Calculated properties

r2SCAN+rVV10 gives LuBiO3 (lutetium bismuth oxide) [No. 37] a calculated minimum vertical gap between the valence and conduction bands of 3.02 eV. HSE06 gives Cd2B2O5 [No. 5] a calculated minimum vertical gap between the valence and conduction bands of 4.05 eV. HSE06 gives K2AgAuBr6 (potassium silver gold bromide) [No. 14] a calculated minimum vertical gap between the valence and conduction bands of 0.95 eV. r2SCAN gives SrMnP2 (strontium manganese phosphide) [No. 67] a calculated minimum vertical gap between the valence and conduction bands of 0.43 eV. HSE06 predicts that Hg2HfF8 (mercury hafnium fluoride) [No. 121] has a calculated minimum vertical gap between the valence and conduction bands of 4.87 eV. r2SCAN+U gives MnScF6 (manganese scandium fluoride) [No. 12] a calculated minimum vertical gap between the valence and conduction bands of 1.22 eV. r2SCAN+U predicts that Mn2TiMoO6 [P1] has a calculated minimum vertical gap between the valence and conduction bands of 1.43 eV. HSE06 predicts that Rb2AuI (rubidium gold iodide) [No. 225] has a calculated minimum vertical gap between the valence and conduction bands of 3.36 eV. PBE gives Er2O2Se [No. 164] (remark: 4f levels left out) a calculated minimum vertical gap between the valence and conduction bands of 2.28 eV. r2SCAN+U gives Sr2FeRuO6 (strontium iron ruthenium oxide) [No. 139] a calculated minimum vertical gap between the valence and conduction bands of 1.00 eV. HSEsol gives AgI (silver iodide) [No. 225] a calculated minimum vertical gap between the valence and conduction bands of 3.48 eV, a crystallographic density Dx of 7.10 g/cm^3 and a decomposition energy (negative if stable) of 62 meV atom⁻¹. When AgI (iodyrite, P63mc) is measured, the density is 5.7 g/cm³ (calculated from X-ray cell). When AgI (wurtzite, P63mc) is measured, the band gap is 2.8 eV (300 K). HSE06+D3 predicts that TlNiCl3 [Pm-3m] has a calculated minimum vertical gap between the valence and conduction bands of 3.11 eV and a crystallographic density Dx of 5.49 g/cm^3. PBE predicts that RbAlF4 (rubidium aluminum fluoride) [No. 180] has a calculated minimum vertical gap between the valence and conduction bands of 6.80 eV. HSE06 gives Be2PI [No. 59] a calculated minimum vertical gap between the valence and conduction bands of 1.65 eV. HSE06 gives Zr2IBr3 [R3] a calculated minimum vertical gap between the valence and conduction bands of 0.78 eV. r2SCAN+rVV10 gives BaCaHgAs2 (barium calcium mercury arsenide) [No. 12] a calculated minimum vertical gap between the valence and conduction bands of 0.85 eV. PBE gives CsLuS2 (cesium lutetium sulfide) [No. 194] a calculated minimum vertical gap between the valence and conduction bands of 2.90 eV. HSE06 gives Cs2AgYBr6 (cesium silver yttrium bromide) [No. 225] a calculated minimum vertical gap between the valence and conduction bands of 4.90 eV, a crystallographic density Dx of 4.28 g/cm^3 and a decomposition energy (negative if stable) of 1 meV atom⁻¹. r2SCAN+U gives Na5Ni3F18 [C2] a calculated minimum vertical gap between the valence and conduction bands of 0.36 eV. HSE06 predicts that Rb3LiBe4As4 (rubidium lithium beryllium arsenide) [No. 8] has a calculated minimum vertical gap between the valence and conduction bands of 2.28 eV. PBE predicts that AgNdS2 [P21/c] (remark: 4f levels left out) has a calculated minimum vertical gap between the valence and conduction bands of 1.41 eV. HSE06 gives NaTaB2O6 [No. 31] a calculated minimum vertical gap between the valence and conduction bands of 5.89 eV, a crystallographic density Dx of 3.91 g/cm^3 and a decomposition energy (negative if stable) of 24 meV atom⁻¹. HSE06 predicts that RbBe2F5 (rubidium beryllium fluoride) [No. 157] has a calculated minimum vertical gap between the valence and conduction bands of 9.26 eV. HSE06 gives Cs4NiPtAs4 (cesium nickel platinum arsenide) [No. 12] a calculated minimum vertical gap between the valence and conduction bands of 1.76 eV.